DFT results

Formula, Symmetry, Case, Functional, Mean transverse strain [%]
trigonal U4ReOsAl6, #164, uniaxial [0001] strain of +4.5%, DFT-PBEsol, -1.218
famatinite Cu3SbS4, -, uniaxial [110] strain of -0.8%, DFT-r2SCAN, 0.257
tetragonal In5AlP2As4, #99, uniaxial [110] strain of +1%, DFT-PBEsol, -0.196
α-diplatinum silicide, -, uniaxial [110] strain of +1%, DFT-r2SCAN, -0.280
tetragonal MgScTi4Ni6, #139, uniaxial [110] strain of -0.8%, DFT-r2SCAN, 0.305
rhombohedral NiMoF6, #148, uniaxial [0001] strain of -1.2%, DFT-HSE06, 0.715
Cu2HgSnTe4, I-42m, -1.2% uniaxial strain along [001], DFT-r2SCAN, 0.459
6R-TaS2, R3m, -0.8% uniaxial strain along [1-100], r2SCAN+D3(BJ), 0.161
tetragonal silver gallium telluride, #122, uniaxial [110] strain of -1%, DFT-HSE06, 0.317
trigonal Bi4As2Se3, #164, uniaxial [1-100] strain of -0.75%, HSE06+D3, 0.242
CdHgZn2S4, I-42m, +1% uniaxial strain along [001], DFT-HSE06, -0.385
K4Na2SbBi, P-6m2, -2.4% uniaxial strain along [1-100], DFT-HSE06, 0.591
trigonal HgZn5S5Se, #156, uniaxial [0001] strain of -0.8%, DFT-HSE06, 0.216
hexagonal CaAs, #189, uniaxial [0001] strain of -1%, DFT-r2SCAN, 0.174
ZrSn3S7Te, P3m1, +1.6% uniaxial strain along [1-100], r2SCAN+rVV10, -0.433
trigonal LiAcFeH6, #156, uniaxial [0001] strain of -1.5%, DFT-HSE06, 0.367
MnCo2InN, P4/mmm, -1.6% uniaxial strain along [001], DFT-PBEsol, 0.292
MgPb3Sn2Se6, P3m1, +1% uniaxial strain along [11-20], DFT-r2SCAN, -0.316
In7GaSb8, P-4m2, -0.8% uniaxial strain along [110], DFT-r2SCAN, 0.300
beta-plutonium sesquioxide, -, uniaxial [11-20] strain of +2.4%, DFT-PBEsol, -0.947
ScBi3Sb2Te9, P3m1, +0.5% uniaxial strain along [11-20], HSE06+D3, -0.150
hexagonal graphite (carbon), -, uniaxial [1-100] strain of +0.75%, r2SCAN+rVV10, -0.022
tetragonal tantalum phosphide, #109, uniaxial [001] strain of +2%, DFT-r2SCAN, -0.504
AlSCl, R3m, -0.8% uniaxial strain along [11-20], HSE06+D3, 0.175